According to LDA, intermetallic LaYNi4Ga2 (P-6m2) (+1.2% biaxial strain parallel to (0001)) has a volume of 16.4 Å3/atom.
At the PBEsol level, intermetallic MnCo (Cmmm) (remark: not the ground state; doubtful) shows an a-axis lattice constant of 3.486 Å, a b-axis length of 10.47 Å, a unit cell dimension c of 3.429 Å, a mass per unit volume of 9.069 g/cm3 and a ⟨dNN⟩ of 2.424 Å.
According to HSE06, Ti5TaSb2 (P-4m2) (remark: doubtful: the average over energy may be far from the value at the Fermi level itself, and can even change the other way) has an electronic density of states near the Fermi level (within about 0.2 eV) of 0.986 states/eV per atom.
At the SevenNet-0 (machine-learned potential) level, the yttrium ruthenium oxide YRuO3 (Pnma) shows a shear modulus (VRH average) of 41.68 GPa, an E_VRH of 115.1 GPa, a Poisson's ratio from the Hill-averaged bulk and shear moduli of 0.381, a longitudinal acoustic velocity (polycrystalline average) of 5.674 km/s, a polycrystalline shear wave velocity of 2.490 km/s and a θD from the mean sound velocity of 368.1 K.
According to sX-LDA, MnFe2MgN (P4/mmm) (+2% biaxial strain in the (001) plane, other dimensions held) has a calculated band-gap energy of 0.00 eV.
At the vdW-DF3-opt1 level, intermetallic La3FeSn (P4mm) shows an electronic density of states near the Fermi level (within about 0.2 eV) of 0.532 states/eV per atom.
According to PET-OMat-S (machine-learned potential), ZrPd6Ga (Amm2) has a polycrystalline shear wave velocity of 2.284 km/s and a θD from the mean sound velocity of 304.6 K.
According to PET-OMat-S (machine-learned potential), intermetallic AgNi6Au (P4/mmm) has a lowest ω_opt(Γ) (< 0 if imaginary) of 105.0 cm⁻¹.